Simulation summary

cesium sodium bismuth oxide Cs₂NaBiO₃ (#198), (100) facet by r²SCAN => surface energy per unit area 0.3 J m⁻²
triclinic CaGe₂O₅ by HSE06 => calculated energy band gap 4.6 eV
HgZn4Ga16Ge3As24 (P2) by r²SCAN => shear modulus 37 GPa, modulus of elasticity 95 GPa
magnesium cobalt silicide MgCoSi (#129) by r2SCAN with the RPA's correction => mean formation energy of a set of vacancies (RPA-corrected) 1.66 eV
PtCuBe2 (Fm-3m) by r²SCAN => mean atomic volume 11 Å^3/atom
intermetallic HfPbBi (#70) by r²SCAN => total magnetic moment per atom 0.0 Bohr magnetons per atom
palladium germanide Pd₃Ge₂ (#62) by r²SCAN => enthalpy of formation -0.4 eV atom⁻¹
intermetallic Zr₂MoAl₃ (#166) by r²SCAN => mass per unit volume 5.56 g cm⁻³, decomposition energy (negative if stable) 22 meV atom⁻¹, crystal binding energy relative to isolated atoms 5.11 eV atom⁻¹, DOS at EF 0.69 per eV per atom
intermetallic Mg₁₆Pt₉ (#216), V_Pt⁰, Pt-rich regime by r²SCAN => formation enthalpy 0.3 eV
CaTh2N3F (Cmcm) by r2SCAN+rVV10 => mean atomic volume 17 Å^3/atom
lithium strontium zinc arsenide LiSr₂Zn₂As₃ (#194) by r2SCAN+rVV10 => bulk elastic modulus 56 GPa
lithium yttrium hydride LiYH₄ (#88) by HSE06 => calculated energy band gap 3.6 eV
vanadium tungsten oxide V₂W₄O₁₇ (#12) by r²SCAN => bulk elastic modulus 42 GPa
thorium tin oxide ThSn₂O₄ (#139) by r2SCAN+rVV10 => mean atomic volume 16 Å^3/atom
intermetallic YZrRe₂Os₂ (#36) by r²SCAN => enthalpy of formation -0.4 eV atom⁻¹
Ni2Hf3S6 (P31m) by r²SCAN => mass per unit volume 7.06 g cm⁻³, decomposition energy (negative if stable) 18 meV atom⁻¹, crystal binding energy relative to isolated atoms 5.65 eV atom⁻¹